Simulation summary

We ran r²SCAN+U, harmonic on Mg2Ni3O8 (space group C2/m, no. 12) and found that its mean phonon frequency by r2SCAN+U is 443 cm⁻¹, its zero-point energy by r2SCAN+U is 82.3 meV per atom, its top of the phonon spectrum by r2SCAN+U is 741 cm⁻¹ and its harmonic heat capacity per volume at 298 K by r2SCAN+U is 2.94 MJ/(m³·K).